## β-Mo2N, clean (001) surface, ordered monolayer of the phosphonic acid C6H7O3P (R-PO(OH)2 → RPO3H* + ½ H2, R = phenyl), 3.69 molecules per nm², 2 per cell
rev-vdW-DF2 results
remark: this kind of calculation missed its lab check; r2SCAN+rVV10's magnetism here may be an artefact; protons moved, so the layer isn't quite the equation's product
monolayer thickness (top atom of the uncoated surface to top atom of the molecules, excluding H): 6.8 Å

## oxygen vacancy near the a-La2O3/a-HfO2 interface, 4.3 Å into the amorphous HfO2 from interface 1, at a site bonded to 3 Hf
HISS results
remark: one site in one model; shallow levels aren't counted; a nearby site is lower; a lower state of another sort isn't counted; includes a wider rearrangement of the stack; a lower structure may be missing
most stable defect charge state with the Fermi energy at the amorphous La2O3 valence-band edge: 2 e
q at E_F = E_CBM of amorphous La2O3: 0.00 e

## a 5-atom Sb cluster on bare RuAl(110), unreacted with the surface
r²SCAN+rVV10 results
remark: this method missed its lab check; the program warned about an electronic state; the slab's magnetism may be an artefact
energy of the non-flat (heaped or upright) geometry referenced to the flat-lying geometry: 2.00 eV

## OH-terminated amorphous InGaZnO4 (6.9 OH nm⁻²), band of the O-H stretch of OH bonded to Ga (one mode per cell) at the reacting site before the step O-H* + O-SiH3* → (O)2SiH2* + H2 (earlier: SiH3(NiPr2) binds at O-H and loses NiPr2 as HNiPr2), 1.2 nm² cell
r²SCAN+rVV10 results
remark: such values missed their lab check in r2SCAN+rVV10; one small patch, and a learned potential made the glass
ν̃_harm: 3804 cm-1
fundamental frequency in the Morse oscillator model: 3619 cm-1
harmonic frequency with H replaced by D: 2769 cm-1

## a shorted capacitor of tetragonal (P4mm) KNbO3 (001) between VN(001) electrodes, 16 cation planes thick, ending in NbO2 below and KO above, rock-salt VN strained to fit the film, started as one domain, polarized away from the top interface
r²SCAN+rVV10 results
remark: not checked against measurements
out-of-plane strain at the film centre with respect to bulk constrained to the same in-plane lattice: 0.0 %
mean bulk cation–anion polar displacement along the out-of-plane direction: 0.14 Å

## gaseous In(CH3S)(CH3)2
ωB97X-D3(BJ) results
magnitude of the dipole moment: 2.33 D

## amorphous In-Ga-Zn oxide (In:Ga:Zn = 2:1:3), O atom (bonded to 2 Ga and 2 Zn; 3.30 Å from the defect) at an O vacancy (charge 0; the missing O was bonded to 1 In, 1 Ga and 1 Zn; nearest metals Ga at 1.7 Å, Zn at 1.7 Å, In at 2.2 Å, In at 3.0 Å and Zn at 3.3 Å)
DFT-r2SCAN results
remark: not checked against measurements; a learned potential made the glass; with the core hole its sign may differ
initial-state oxygen 1s core-electron binding energy minus its mean value in the film without defects: -0.59 eV
O 1s binding energy shift without final-state effects, relative to the same atom in the absence of the defect: -0.07 eV

## amorphous Ta2O5 surface at a coverage of 4.7 OH per nm², surface O atom (bonded to H and Ta, and to Hf of the adsorbate; level with the adsorbate-free surface's top heavy atom) beside reacted Hf(NMe2)4 (turned into C8H26HfN4 (with H2 from the slab, on O)), coverage 0.79 per nm²
r²SCAN on r²SCAN+rVV10 geometries results
remark: one small patch, and a learned potential made the glass; the surface is metastable, as it has a lower form; other products may be lower
net Bader charge of the oxygen atom in the ground state: -1.29 e
final-state Bader charge of O, including the core-hole charge: -0.85 e

## SiHCl3* → SiHCl2* + Cl* step on RhSi(011) with Si termination, MnP prototype, axes b < a < c, and 10.1 F per nm² preadsorbed, 1.58 nm² cell
rev-vdW-DF2 results
remark: this method missed its lab check on clean surfaces' barriers; the surface itself rearranges; the layer rearranges into a lower form than its reference; the layer has a lower arrangement that the search missed; counts from the reactant's rearranged layer; the top may be too high, as its layer is in a higher form than the reactant's; may include a further rebuilding of the surface
forward barrier E_a,fwd, referenced to the adsorbed reactant: 1.87 eV

## (101) face of α-cristobalite (SiO2) bearing 4.9 single silanols (≡Si–OH) per square nanometre, reaction O-AlMe(OiPr)* + N2H4 → O-Al(OiPr)(NHNH2)* + CH4 (co-reactant's ligand exchange; following O-H* + AlMe2(OiPr) → O-AlMe(OiPr)* + CH4; the grafted Al is bonded to one O and one OH of the surface), 1.63 nm² cell
transition-state theory on r²SCAN+rVV10 results
remark: this method missed its lab check on barriers
base-10 logarithm of the forward reaction rate (s⁻¹ per vacant site) for the gaseous reactant at 1 Torr and 200 °C: -3.5
base-10 logarithm of the forward reaction rate (s⁻¹ per vacant site) for the gaseous reactant at 1 Torr and 300 °C: -2.6
base-10 logarithm of the forward reaction rate (s⁻¹ per vacant site) for the gaseous reactant at 1 Torr and 400 °C: -2.0
lg(k/s⁻¹) for passage over the barrier from the adsorbed state at 100 °C: -5.6
lg(k/s⁻¹) for passage over the barrier from the adsorbed state at 200 °C: -1.7
lg(k/s⁻¹) for passage over the barrier from the adsorbed state at 300 °C: 0.8

## alpha-Al2O3, As(O), net spin 1 μB at charge +2 and 0 μB at charge +1
DFT-r2SCAN results
remark: one charge is never the lowest (negative U); this method missed its lab check
(+2/+1) charge transition level above the VBM: 2.29 eV
(+2/+1) charge transition level below the CBM: 4.86 eV

## ferromagnetic Ni(111) slab with one Ir-for-Ni substitution 4.0 Å below the surface
r²SCAN+rVV10 on rescaled rev-vdW-DF2 geometries results
remark: the same calculation in rev-vdW-DF2 missed its lab check on pure metals
E_f(Ir_Ni) vs. solid Ir and FM bulk Ni: 0.07 eV

## F-doped amorphous In-Ga-O (one F_O, In:Ga = 1:5), at an O site originally bonded to Ga at 1.84 Å, Ga at 1.87 Å, In at 2.09 Å
DFT-HSE06 results
remark: a learned potential made the glass; not checked against measurements; one site in one model; includes a lasting rearrangement of the glass
Fermi level, counted upwards from the conduction band minimum, at which the ion takes two electrons and parts into a neutral O vacancy and a distant ion (charge +1): 0.59 eV

## reaction Ni(iPr-dad)2* → Ni(CH3CH(CH3)NCHCHNC(CH3)CH3)(iPr-dad)* + H* on Al/Ni-terminated NiAl(110) precovered with 8.5 H per nm², 1.64 nm² cell, iPr-dad: 1,4-diisopropyl-1,4-diazabutadiene
RPBE//rev-vdW-DF2 results
difference in gas-referenced transition-state energy between the covered and clean surfaces (covered − clean): 0.62 eV

## surface reaction (CH3)2NNH2(ads) → CH3N(CH2)NH2(ads) + H(ads) on Rh(111) precovered with 1.9 ethylcyclopentadienyl groups per nm², 1.57 nm² cell
rev-vdW-DF2 results
remark: this method missed its lab check on clean surfaces' barriers; any barrier to entering the layer is left out
energy of the activated complex relative to the reactant in the gas phase: -0.43 eV

## Au_4 adsorbed on pristine rutile TiO2(110), unreacted with the surface
r²SCAN+rVV10 results
remark: this method missed its lab check; depends on the slab's thickness
energy of the non-flat (heaped or upright) geometry referenced to the flat-lying geometry: 0.58 eV

## gaseous Zr(NMe2)3(O2CH), name: tris(dimethylamido)(formato)zirconium
ωB97X-D3(BJ) results
smallest angle between Zr–N and Zr–O bonds at the same Zr atom: 90 degrees
largest N–Zr–O bond angle: 146 degrees
O–Zr–O angle: 57 degrees

## Si-I, Au(Si)-N(Si) pair, in its lowest form at each charge
DD-r²SCAN results
remark: the spin is unsure
(0/−1) charge transition level above the VBM: 0.73 eV
pressure dependence of the (0/-1) level above E_V, d(E_T − E_V)/dP: 0 meV/GPa
pressure coefficient of the depth of the (0/-1) charge transition level below the conduction band edge: -17 meV/GPa

## isolated slab with 6 metal-atom layers built from bulk P21/c ZrO2 in the (001) orientation, 2×1 cell, bare, doped with 1 Be for Zr and 1 O vacancy per 54 Å² cell, dopants in the middle layers
r²SCAN+rVV10 results
remark: not checked against measurements; the doped film is only metastable
mean Be ECoN: 3.0
average bond length d_avg at the Be site: 1.570 Å
mean Be Bader charge: 1.73 e
smallest separation between beryllium and a vacant oxygen site: 2.81 Å
bond-vector change averaged over bonds far from the dopants: 0.13 Å

## hexagonal MoP [P-6m2], freestanding 3.02-nm-thick (0001)-oriented thin film, 19 atomic layers, both faces Mo-terminated, with 5.5 N atoms/nm² adsorbed in an ordered layer on the top face
DFT-r2SCAN results
remark: this method missed its lab check on elements' work functions
average work function of the top and bottom surfaces: 4.47 eV

## the gas-phase dissociative electron attachment e⁻ + Pd(OH)(Me-amd) → Pd(Me-amd)⁻ (rearranged) + OH, Me-amd: N,N'-dimethylacetamidinato
ωB97M-V//ωB97X-D3(BJ) results
remark: not checked against measurements
thermochemical threshold at 0 K: 1.64 eV

## the reaction Ir(acac)3* → Ir(acac)2* + acac* on Ir(111) precovered with 11.2 Al per nm², 1.61 nm² cell, acac: acetylacetonate
optB88-vdW//rev-vdW-DF2 results
remark: the same calculation in rev-vdW-DF2 missed its lab check on clean surfaces' barriers; the surface itself rearranges; the layer rearranges into a higher form than its reference, and a lower one may exist; the search may have missed a lower arrangement of the layer; the clean surface was searched harder than the layer; DFT didn't follow the whole path; the clean surface's value is doubtful; it binds differently on the clean surface
difference in gas-referenced transition-state energy between the covered and clean surfaces (covered − clean): -2.47 eV

## rutile-structured TiO2 with Ti-site co-substitution of 1 Y and 1 V per 16-f.u. supercell, lowest arrangement found, stress-free, space group Cm, the ideal rutile cell's axes a ≤ b
DFT-PBEsol results
remark: not checked against measurements; the rutile cell can't hold a distortion that may lower it; its symmetry isn't settled
lattice parameter a: 4.626 Å
cell parameter along the b axis: 4.626 Å
c: 2.972 Å
volume per formula unit: 31.79 Å3
maximum angular distortion of the unit cell from 90°: 0.9 degrees

## F-doped amorphous Ga-Zn-O (one F_O, Ga:Zn = 5:1), mean over sites, Fermi level at the conduction band minimum, against ½F2 and ½O2
DD-PBE0 results
remark: a learned potential made the glass; not checked against measurements
E_f (q = +1): 0.65 eV
E_f (q = -1): -0.23 eV